| Crystal | Symmetry | Case | Method | Remark | Work function [eV] | expt. |
|---|---|---|---|---|---|---|
| NaBi | P4/mmm | (110) surface, 7.2 Å film | PBEsol | - | 3.79 | - |
| WGeSi | C2/m, No. 12 | (1 0 0) surface, slab thickness = 12.0 Å | r2SCAN | - | 4.61 | - |
| NiCoIrSi6 | I4mm, No. 107 | (1 0 0) surface, slab thickness = 5.8 Å | revPBE | - | 4.64 | - |
| PdPtCo2 | Pmmm, No. 47 | (1 1 0) surface, slab thickness = 6.5 Å | PBEsol | - | 5.06 | - |
| manganese disulfide | Fd-3m, No. 227 | (0 0 1) surface, slab thickness = 9.3 Å | PBEsol | - | 5.58 | - |
| AlCo2Si2 | P-3m1, No. 164 | (0001) surface, slab thickness = 18.5 Å | r2SCAN | - | 5.05 | - |
| GST124 | R-3m, No. 166 | (10-11) surface, slab thickness = 3.7 Å | PBEsol | - | 4.90 | - |
| B33 NiZr | - | (0 0 1) surface, slab thickness = 6.1 Å | SCAN | - | 3.92 | - |
| copper(II) oxide | P4_2/mmc, No. 131 | (1 0 1) surface, slab thickness = 5.1 Å | WC | - | 5.70 | CuO (tenorite, C2/c): work function 5.3 eV |
| TaTiC | P3m1, No. 156 | (11-20) surface, slab thickness = 10.7 Å | r2SCAN | - | 3.38 | - |
| NiAs-type zirconium monotelluride | - | (11-20) surface, slab thickness = 7.5 Å | PBEsol | - | 3.88 | - |
| tantalum monocarbide | - | (001)-oriented film, thickness ~9 Å, Ti replacing the outermost Ta atoms | PBE | - | 3.88 | - |
| fluorite-type Ga2Au | - | (1 1 1) surface, slab thickness = 3.5 Å | PBEsol | - | 4.31 | - |
| TaNbW2S8 | - | neutral Ta-on-W antisite in a sheet, 36-atom cell | r2SCAN | - | 6.04 | - |
| L12 PdFe3 | - | (1 1 1) surface, slab thickness = 8.5 Å | r²SCAN+rVV10 | - | 4.92 | - |
| NbSeTe | P-3m1, No. 164 | freestanding sheet, N = 5 layers | PBE+rVV10L | doubtful | 5.35 | - |
| ordered Zr0.5Ti0.5Si | Pmc2_1, No. 26 | (0 1 0) surface, slab thickness = 15.4 Å | PBEsol | - | 3.80 | - |
| NiBr2 | - | Te substituting for Br in a sheet, 1 in 24 | LDA | doubtful | 5.61 | - |
| GaSBr | - | arsenic-on-sulfur substitution in a sheet, dopant: As, 12.5% | PBEsol+D3(BJ) | - | 5.91 | - |
| ordered TaAs0.5P0.5 | Imm2, No. 44 | (0 1 0) surface, slab thickness = 8.6 Å | PBEsol | - | 4.77 | - |
| Pt2Hf2Se3STe4 | - | freestanding sheet | PBE | doubtful: the cells may differ in a second way, such as a distortion that only some of them made, so their differences needn't come from the stated change | 4.48 | - |
| B2 FeCo | - | (1 1 0) surface, slab thickness = 6.0 Å | PBEsol | - | 5.01 | - |
| Ni2Ti2GeSi | Pmn2_1, No. 31 | (1 0 0) surface, slab thickness = 7.3 Å | optB88-vdW | - | 4.33 | - |
| HfTiSi2 | Pmn21 | (100) surface, 9.2 Å film | r2SCAN | - | 3.70 | - |